formula & case & experiment & method & remark & result \\
\hline
gas-phase reaction YCp3 + HF → YCp2F + CpH & - & - & PBE0-D3(BJ) & - & transition-state imaginary wavenumber (magnitude) 573 cm⁻¹; F···H separation in the TS structure for the bond undergoing scission 1.119 Å; Y···C separation in the TS structure for the bond undergoing scission 3.634 Å; interatomic distance between carbon and hydrogen in the transition state, for the bond that forms 1.473 Å; interatomic distance between yttrium and fluorine in the transition state, for the bond that forms 2.234 Å \\
gas-phase ion-pair formation e⁻ + PtMe2(cod) → PtMe2⁻ + cod⁺ + e⁻ & cod: 1,5-cyclooctadiene & - & ωB97M-V//ωB97X-D3(BJ) & not checked against measurements & 0 K thermochemical limit for the reaction 10.13 eV \\
freestanding (111)-oriented ZrO2 thin film 2 cation layers thick, cut from the ferroelectric orthorhombic Pca2_1 phase & polar direction c, 46 Å² surface cell with 1 H⁺ attached to the negative face and 1 OH⁻ to the positive face & - & one-shot HSE06 on r2SCAN+rVV10 orbitals and geometries & this method missed its lab check; sensitive to the arrangement of H; the k-mesh can miss a band edge & IP (bulk VBM, P⁺ surface) 7.64 eV; depth of the bulk valence band maximum below the vacuum level of the negative polar face 7.32 eV \\
bromine–lead neutral-atom pair in isolation & lowest state found, impact parameter b = 0, vs. Ecm & - & scalar-relativistic r2SCAN & not checked against measurements & distance of closest approach at 300 eV 0.964 Å; distance of closest approach at 1000 eV 0.715 Å; distance of closest approach at 3000 eV 0.520 Å \\
the aqueous cleavage of the V-O bond of VO(OH)2-OVO(OH)2 (a cluster model of V2O5) by acid hydrolysis with H3O⁺ & 3 further explicit waters, etchant at 1 mol/L, hydrolysis & - & LC-ωPBE-D3(BJ)/SMD//B3LYP-D4 & this method missed its lab check; probably too high, as the hydronium must stay beside the bond; includes the metal's uptake of water; the metal may hold too few waters; forms with a further bridge, which can be much lower, were left out & G(reactant complex) − G(separated reactants) at 25 °C 54.3 kJ/mol; free energy barrier to V–O bond breaking measured from the isolated reactants at 25 °C 68.6 kJ/mol; free energy of the product complex with respect to the isolated reactants at 25 °C 56.8 kJ/mol \\
a-Ta2O5 with a surface OH coverage of 4.7 per nm² & reaction O-H* + MoCl5 → O-MoCl4* + HCl at a full inhibitor layer of ethanol (bound by EtOH + OH* → C2H5O* + H2O; 4.7 per nm²), less one molecule per cell,, 1.27 nm² surface unit cell, gas-phase pressure of 10 Pa & - & transition-state theory on r2SCAN+rVV10 & not checked against measurements; a surface atom is drawn up, over an unknown barrier; from a constrained structure, not a true saddle; one patch of a glass that a learned potential made; the slab has a lower form; the top may be a constrained point on the way into the layer; with estimated vibrations & log10 of the site-normalised net rate (s⁻¹) at 250 °C, parallel reactions not considered 0.0; log10 of the site-normalised net rate (s⁻¹) at 400 °C, parallel reactions not considered 0.0; log10 of the site-normalised net rate (s⁻¹) at 550 °C, parallel reactions not considered 0.0 \\
diamond cubic silicon & substitutional gold dopant, overall spin moment 1 μB when the defect charge is 0, 0 μB when it is -1 & Si (Fd-3m): defect level above the valence band 0.61 eV (for Au, acceptor, substitutional), defect level below the conduction band 0.55 eV (for Au, acceptor) & HISS & the spin is unsure; this method missed its lab check & (0/-) level relative to the valence band maximum 0.77 eV; (0/-) level's depth below the conduction band minimum 0.65 eV \\
InGaZnO4 (amorphous, low density, 5.24 g/cm³) & O atom (bonded to 2 In and 2 Zn; 3.20 Å from the defect) at an O vacancy (charge +2; the missing O was bonded to 2 In and 1 Zn; nearest metals In at 2.0 Å, In at 2.1 Å, Zn at 2.3 Å, Ga at 3.1 Å and Zn at 3.2 Å) & - & LAK on r2SCAN geometries & such values missed their lab check; a learned potential made the glass; includes a lasting rearrangement of the glass; the sign means little, as η is near 1 & NQCC C_Q for ¹⁷O -1.60 MHz \\
the gas-phase reaction TaI5 + HF → TaFI4 + HI & - & - & ωB97M(2)//PBE0-D3(BJ) & - & molar enthalpy of reaction, Δ_rH_m, at 298 K -30.1 kJ/mol \\
5-layer stack of BN in Ab Bc Cb Bc Ab stacking & stacking notation starts at the bottom, capitals mark anions & - & DFT (LDA) & not checked against measurements & lattice const. (fixed to the 1L value) 2.489 Å; electrostatic potential difference (vacuum above minus vacuum below) 0.0 mV; out-of-plane dipole moment per unit area P_2D (positive upward) 0.000 pC/m \\
freestanding (001)-oriented Hf0.5Zr0.5O2 thin film 6 cation layers thick, cut from the ferroelectric orthorhombic Pca2_1 phase & 3 H2O adsorbed per side and 1 H⁺ moved to the negative side from the positive side for every 26 Å², alternately stacked Hf and Zr planes, polar direction parallel to c & - & r2SCAN+rVV10 & not checked against measurements & mean Bader charge of H2O bound to no cations (at the polarization's negative face) -0.02 e; average bond length of H2O coordinated to 1 cation on the negatively polarized surface 2.24 Å; mean Bader charge on H2O bonded to 1 cation at the negative polar face -0.02 e \\
titanium silicate model compound Si(OH)3-OTi(OH)3 undergoing Si–O cleavage by OH⁻ in aqueous medium & 3 additional explicit water molecules, 1 M etchant, associative mechanism & - & LC-ωPBE-D3(BJ)/SMD//B3LYP-D4 & this method missed its lab check; the change with temperature is unreliable; the metal has fewer neighbors than in many solids, so may react far more easily than its film; the metal may hold too few waters; forms with a further bridge, which can be much lower, were left out & log10(k_Eyring/s⁻¹) per bond at 80 °C with 1 mol/L etchant 1.2 \\
Rh(111) (clean surface) & surface Rh atom (bonded to 9 Rh, and to Co of the adsorbate; level with the adsorbate-free surface's top heavy atom) beside intact adsorbed CoCp(CO)2, adsorbed at an areal density of 1.01/nm² & - & r2SCAN ΔSCF on r2SCAN+rVV10 geometries & its lab check passed, but had no case like this; at best metastable, as a reacted form is lower & Rh 3d5/2 BE (vs. EF, one-point calibration to experiment) 306.90 eV; Rh 3d5/2 core-level shift with respect to the substrate line -0.32 eV; initial-state contribution to the substrate-referenced rhodium 3d5/2 binding-energy shift -0.36 eV; screening component of the substrate-referenced rhodium 3d5/2 binding-energy shift 0.04 eV \\
isolated Mo adatom on Cu(100) with 25% Zn in the top layer & - & - & r2SCAN+rVV10 & not checked against measurements; the added element's arrangement is assumed & activation energy for adatom hopping along the easiest direction 0.476 eV; Ea (exchange mechanism, adatom with surface atom) 0.742 eV \\
gaseous CI4 & name: tetraiodomethane & - & ωB97X-D3(BJ) & - & centre-to-ligand C–I distance 2.118 Å; minimum I-C-I angle 109 deg; largest ∠I–C–I 110 deg \\
strontium–tin neutral-atom pair in isolation & lowest potential curve found, separated-atom asymptote set to zero & - & scalar-relativistic MP2 & not checked against measurements & interaction potential at an internuclear distance of 0.9 Å 359.8 eV; interaction potential at an internuclear distance of 1 Å 231.7 eV; interaction potential at an internuclear distance of 1.1 Å 154.5 eV; interaction potential at an internuclear distance of 1.2 Å 105.5 eV; interaction potential at an internuclear distance of 1.3 Å 72.85 eV; interaction potential at an internuclear distance of 1.4 Å 50.58 eV \\
amorphous HfO2 with 6.7 OH per nm² & intact adsorbed N2H4, coverage 0.84 per nm² & - & r2SCAN on r2SCAN+rVV10 geometries & one small patch, and a learned potential made the glass & ΔE_vac (adsorbate-covered minus adsorbate-free surface) -0.28 eV \\
N on O's site in amorphous In-Ga-Zn oxide (In:Ga:Zn = 4:1:1) & at an O site originally bonded to In at 2.04 Å, In at 2.09 Å, In at 2.12 Å & - & DFT-HSE06 & a learned potential made the glass; not checked against measurements, and a related check on crystals missed; one site in one model & (+/-) level relative to the valence band maximum 1.94 eV \\
a-SiBCN (8 at.% H, Si28B24N54C8H10 supercell) & reaction Si-C + HF → Si-F + H-C of one molecule with one Si-C bond, at one 2.01 Å bond picked as typical, with the attacked Si bonded to 2 N and 2 C, and the leaving C to 4 Si at angles of 91°, 115° and 117° to the bond, in the product & - & r2SCAN+rVV10 & the glass is a bond-switching model; the molecule splits at another bond first & q_Bader(attacked Si) 3.03 e; Bader charge of the leaving carbon -2.01 e; Bader effective charge of the F atom originating from the molecule -0.90 e; net atomic charge of the transferred H from Bader analysis 0.03 e \\
polar o-Hf0.5Zr0.5O2 with 6.25% of the cations replaced by Ge & single-domain (001) epitaxial film at 0% in-plane biaxial strain, single Hf15Zr15Ge2O64 SQS, 1 ∥ long axis, 3 ∥ polarization defined relative to the fluorite phase & - & DFT-r2SCAN & not checked against measurements & elastic constant C11 279 GPa; elastic constant C22 383 GPa; elastic constant C33 386 GPa; elastic constant C23 132 GPa; elastic constant C13 80 GPa; elastic constant C12 110 GPa \\
the reaction RuCl3* → RuCl2* + Cl* on Al-terminated RuAl(100) & - & - & harmonic transition-state theory on optB88-vdW//rev-vdW-DF2 & the same calculation in rev-vdW-DF2 missed its lab check on barriers; a bond is so stretched that an adsorbate may be little more than its pieces & log₁₀ of the forward rate constant kf (s⁻¹) at 200 °C 12.3; log₁₀ of the forward rate constant kf (s⁻¹) at 300 °C 12.3; log₁₀ of the forward rate constant kf (s⁻¹) at 400 °C 12.3 \\
amorphous SiO2 with 4.1 OH per nm² & etch step (*O)2SiF2 + HF(g) + HF(g) → (*O)SiF3 + *OH + HF(g) (HF breaking the Si-O back bond, with a second HF as the proton's relay; once the site has reacted with 1 HF), at a site where one Si atom starts bonded to F at 1.57, F at 1.58, O at 1.59, O at 1.61 Å, 1.45 nm² cell & - & r2SCAN+rVV10 & one patch of a glass that a learned potential made; one site of one small amorphous model; the surface is metastable, as it has a lower form & interatomic Si-F distance in the activated complex (bond made by the reaction) 1.88 Å; interatomic F-H distance in the activated complex (bond made by the reaction) 1.16 Å; interatomic O-H distance in the activated complex (bond made by the reaction) 1.25 Å; r‡(F-H), shorter of two cleaved bonds 1.11 Å; F-H distance at the transition state, a bond that the reaction breaks, longer of two 1.13 Å; Si-O separation at the saddle point (bond broken in the reaction) 1.72 Å \\
slab of orthorhombic Hf0.5Zr0.5O2 between the (001) faces of two tungsten electrodes, with a further 6.0 O atoms per square nanometre & Zr atom (bonded to 6 O at 2.02 to 2.16 Å; 3.4 Å from the defect's centre; 3.0 Å into the orthorhombic Hf0.5Zr0.5O2 from the electrode's outer plane that the polarization points towards) at Cl on O's site (1.5 Å into the orthorhombic Hf0.5Zr0.5O2 from the electrode's outer plane that the polarization points towards) in a stack & - & PBEsol ΔSCF on r2SCAN geometries & atoms' shifts narrowly missed their lab check; one small model of the interface; the stack has a lower, rebuilt form; includes a wider rearrangement of the stack; a final state screened by an electron from the metal, up to 1 eV under the poorly screened one; the oxide's binding energies are probably too high & Zr 3d core-level shift relative to the free ZrF4 molecule (solid BE from EF, molecular BE from E_vac) -9.51 eV \\
bare W(110) & (cyclopentadienyl)tris(dimethylamido)hafnium adsorbed on a full inhibitor layer of 1,3-dimethylimidazol-2-ylidene (bound by IMe → C5H7N2* + ½ H2; 3.4 per nm²), 1.48 nm² cell & - & transition-state theory on r2SCAN+rVV10 & not checked against measurements; with estimated vibrations & activation energy of non-dissociative desorption at 250 °C (Arrhenius) 0.72 eV; log10 of the frequency factor for molecular desorption in s⁻¹ at 250 °C 19.1; base-10 logarithm of the rate constant for desorption of the intact molecule in s⁻¹ at 150 °C 10.5; base-10 logarithm of the rate constant for desorption of the intact molecule in s⁻¹ at 250 °C 12.1 \\